Formula	Space group	Method	Result
Al4SiC4	P63mc	r2SCAN meta-GGA	magnetic moment 0.00 μB/atom
CsMnCl4	R-3	PBE+U	calculated density 2.75 g/cm³
InAlSi2Se6	P1	r²SCAN+rVV10	formation energy -0.62 eV atom⁻¹
CoFe2SiO6	R3	r²SCAN+U	calculated density 5.18 g/cm³; ΔE vs. competing phases 116 meV per atom
Ni2RuSe6	Pca2_1	r2SCAN meta-GGA	volume per atom 18.1 A^3/atom
Na4Mn3CdAs4	P-42m	r2SCAN meta-GGA	volume per atom 21.4 A^3/atom
K2PoO3	P31m	HSE06 hybrid DFT	volume per atom 19.8 A^3/atom
K2AuAs	P-3m1	HSE06 hybrid DFT	computed Eg^dir 0.84 eV